| compound | space group | method | remark | E_form [eV/atom] | experiment |
|---|---|---|---|---|---|
| CuAu-ordered InGaSb₂ | - | GGA-PBEsol | - | -0.08 | - |
| Fe₂PtNi | P4mm | MACE-MPA-0 (machine-learned potential) | - | -0.12 | - |
| AuSe₃ | P4/mmm | DFT-LDA | - | 0.05 | - |
| IrPt7Ge2Si6 | Pm | GGA-PBEsol | doubtful: it includes the strain energy of another functional's geometry | -0.68 | - |
| spinel cobaltosic oxide | - | GGA-PBE | doubtful | -0.90 | formation enthalpy = -892 kJ/mol (cubic) |
| NbSSe | R3m | DFT-LDA | - | -1.06 | - |
| Sn₇Si₅ | P3m1 | GGA-PBEsol | - | 0.19 | - |
| YSiGeNbO₈ | I4̄m2 | DFT-LDA | - | -2.97 | - |
| CuCoNi | I4mm | SevenNet-l3i5 (machine-learned potential) | - | 0.03 | - |
| Ti₂TaMoAl₁₂ | P4/mmm | PET-OMat-S (machine-learned potential) | - | -0.35 | - |
| Sc₃Ga₂N₅ | C2/m | PET-OMAD-S+D3(BJ) (machine-learned potential) | - | -1.42 | - |
| MgPbSe₂ | R3m | r²SCAN | doubtful: it includes the strain energy of another functional's geometry | -0.91 | - |
| In₂As₂AlP₅ | R3m | GGA-PBE | doubtful: it includes the strain energy of another functional's geometry | -0.07 | - |
| cadmium monosulfide | P6̄m2 | r2SCAN+D3(BJ) | - | -0.57 | CdS (α (hexagonal), P63mc): formation enthalpy = -162 kJ/mol (298 K) |
| Sc₂AlN₃ | C2/m | GGA-PBEsol | doubtful: it includes the strain energy of another functional's geometry | -1.75 | - |
| Hf₃ZrS₈ | P2/m | WC | doubtful: it includes the strain energy of another functional's geometry | -1.72 | - |